Calculated properties

Within TASK, orthorhombic SrCaPd2O6 (Amm2) (remark: doubtful) is found to have a hole effective mass (harmonic mean over directions) of 2.198 mₑ.

Within HSE03, rhombohedral W2CoIrSi2 (R-3m) is found to have a calculated band gap of 0.00 eV.

Within DFT-LDA, monoclinic HfNbSe2Te2 (Cm) is found to have an electronic density of states near the Fermi level (within about 0.2 eV) of 0.513 states/eV per atom.

tetragonal Mn2Pt10AsP (I4/mmm) (FM) was studied in HSE, where its magnetic moment equals 0.70 μ_B/atom.

triclinic C8H14O4 (P1) was studied in MN12-SX, where its calculated band gap equals 6.67 eV.

Within HSE, orthorhombic ordered LaGe0.25Si0.75 (Pmm2) (under biaxial strain of +0.75% in the (001) plane) is found to have a volume of 26.3 Å^3/atom.

cubic Ta4Fe2B (Fd-3m) was studied in GGA-PBE, where its maximum atom-resolved spin moment equals 1.310 μ_B.

triclinic ordered CrSb0.25P1.75 (P1) was studied in GGA-PBEsol, where its volume equals 13.2 Å^3/atom.